AuWZrHf (P4/nmm) by DFT (r2SCAN) => magnetization M 0.00 μ_B/atom
Mn2CrWO6 (P1) by r2SCAN+U (remark: the magnetic order is undecided) => magnetization M 0.60 μ_B/atom
Ga2Co3 (P4/mmm) by r2SCAN+rVV10 (remark: the magnetic order is undecided) => magnetization M 0.48 μ_B/atom
Fe8Nb3Zr (P3m1) by DFT (r2SCAN) => magnetization M 1.40 μ_B/atom
Al2MgSe4 (R-3m) by DFT (r2SCAN) => magnetization M 0.00 μ_B/atom
PtNiDyO4 (P21/c) by r2SCAN+U (remark: 4f moments left out; the magnetic order is undecided) => magnetization M 0.22 μ_B/atom
FeBiBa2O6 (Fm-3m) by r2SCAN+U => magnetization M 0.00 μ_B/atom
Bi2CdAu2Cs2 (C2/m) by HSEsol => magnetization M 0.00 μ_B/atom
GaMn3Ti2 (P63/mmc) by DFT-PBEsol => magnetization M 0.00 μ_B/atom
CdSr2O3 (P-3m1) by r2SCAN+rVV10 => magnetization M 0.00 μ_B/atom
Mg3SbP (R3c) by r2SCAN+rVV10 => magnetization M 0.00 μ_B/atom
In2C (P2/m) by DFT (r2SCAN) => magnetization M 0.00 μ_B/atom